BiInSnO6 [P42nm]
functional: HSE06
theoretical minimum direct band gap: 1.32 eV
theoretical band gap with SOC: 1.36 eV
theoretical min. direct gap (incl. SOC): 1.36 eV

K2C3O5N4 [P21/c]
functional: HSE06
theoretical minimum direct band gap: 2.66 eV
theoretical band gap with SOC: 2.66 eV